formula  system  method  remark  result
α-cristobalite SiO2(101) with 4.9 single silanols per nm²  surface O atom (bonded to H and Si, and to Ta of the adsorbate; donating an H bond to O; level with the adsorbate-free surface's top heavy atom) beside intact adsorbed Ta(OMe)5, coverage 0.61 per nm²  HSE06 ΔSCF on r²SCAN+rVV10 geometries  its lab check passed, but had no case like this  EB(O 1s) (adsorbate-free surface E_vac = 0, calibrated to one experimental line) 538.99 eV; O 1s relative binding energy (substrate line set to zero) 1.04 eV
hydroxylated monoclinic HfO2(-111), with 2.3 terminal OH, 2.3 bridging OH and 2.3 H2O per nm²  surface O atom (bonded to H and Hf; accepting an H bond from N, donating an H bond to O; level with the adsorbate-free surface's top heavy atom) beside reacted Zr(NMe2)4 (turned into C8H26N4Zr (with H2 from the slab, on O)), coverage 0.76 per nm²  r²SCAN ΔSCF on r²SCAN+rVV10 geometries  its lab check passed, but had no case like this; other products may be lower  EB(O 1s) (adsorbate-free surface E_vac = 0, calibrated to one experimental line) 535.08 eV; O 1s relative binding energy (substrate line set to zero) 0.34 eV; initial-state O 1s chemical shift referenced to the substrate signal -0.56 eV; final-state term of ΔEB(O 1s) relative to the substrate peak 0.90 eV
hydroxylated wz-ZnO(0001) (5.6 μ-OH nm⁻²)  surface O atom (bonded to H and 2 Zn; accepting an H bond from O; 0.2 Å above the adsorbate-free surface's top heavy atom; one of 2 alike) beside reacted AlCl3 (split into AlCl2 (on O and Zn) and Cl (on Zn)), surface coverage 0.92 nm⁻²  HSE06 ΔSCF on r²SCAN+rVV10 geometries  its lab check passed, but had no case like this; the slab has an unscreened polarization field; the slab's own field lowers the top's lines by roughly 0.2 eV against the substrate's; other products may be lower  EB(O 1s) (adsorbate-free surface E_vac = 0, calibrated to one experimental line) 534.27 eV; O 1s relative binding energy (substrate line set to zero) 1.15 eV
hydroxylated monoclinic ZrO2(001), with 7.5 bridging OH per nm²  surface O atom (bonded to 2 Zr, and to Zr of the adsorbate; 0.6 Å below the adsorbate-free surface's top heavy atom; one of 2 alike) beside the adsorbed product of the step O-H* + Zr(NEtMe)4 → O-Zr(NEtMe)3* + HNEtMe, coverage 0.93 per nm²  PBEsol ΔSCF on r²SCAN+rVV10 geometries  its lab check passed, but had no case like this; the product may have lower forms  EB(O 1s) (adsorbate-free surface E_vac = 0, calibrated to one experimental line) 534.77 eV; O 1s relative binding energy (substrate line set to zero) -0.36 eV